We ran r2SCAN on HSE06 geometries on Au on Si's site in alpha-quartz SiO2 (P3221) (charge 0, spin 1/2, about C1 symmetry, nucleus: O with 1 Si at 1.65 Å and 1 Au at 1.89 Å, 3.69 Å from the atom with the most spin) (remark: the sign means little, as η is near 1) and found that its quadrupolar coupling constant χ of oxygen-17 is -7.08 MHz.
We ran r2SCAN on HSE06 geometries on a F–N defect pair (F<sub>O</sub>–N<sub>O</sub>) in monoclinic HfO<sub>2</sub> (P2<sub>1</sub>/c) (charge -1, spin 1/2, on the O site with 4 Hf at a mean 2.20 Å and the O site with 3 Hf at a mean 2.08 Å, about C1 symmetry, nucleus: O with 4 Hf at 2.12 to 2.29 Å, 2.13 Å from the atom with the most spin) and found that its quadrupolar coupling constant χ of oxygen-17 is 0.31 MHz and its Voronoi spin population of the atom is 0.084 electrons.
We ran r2SCAN on HSE06 geometries on the N interstitial (N<sub>i</sub>) in α-Al<sub>2</sub>O<sub>3</sub> (R-3c) (charge 0, spin 1/2, about C1 symmetry, nucleus: O with 4 Al at 1.81 to 2.04 Å, 3.3 Å from the atom with the most spin) and found that its quadrupolar coupling constant χ of oxygen-17 is 3.24 MHz and its Voronoi spin population of the atom is 0.032 electrons.
When an oxygen–zirconium divacancy (Vac<sub>O</sub>–Vac<sub>Zr</sub>) in baddeleyite (ZrO<sub>2</sub>) (charge -1, spin 1/2, on the O site with 3 Zr at a mean 2.09 Å, about C1 symmetry, nucleus: O with 2 Zr at 1.93 to 2.00 Å, 2.82 Å from the atom with the most spin) is calculated with r2SCAN on HSE06 geometries (remark: this charge is never the stable one), the quadrupolar coupling constant χ of oxygen-17 is 1.12 MHz and the Voronoi spin population of the atom is 0.038 electrons.
We ran r2SCAN on HSE06 geometries on a vacancy of Si in HfSiO4 (I41/amd) (charge -1, spin 1/2, about C1 symmetry, nucleus: O with 1 Si at 1.63 Å and 2 Hf at 2.14 to 2.22 Å, 2.65 Å from the atom with the most spin) (remark: the sign means little, as η is near 1) and found that its quadrupolar coupling constant χ of oxygen-17 is -2.38 MHz.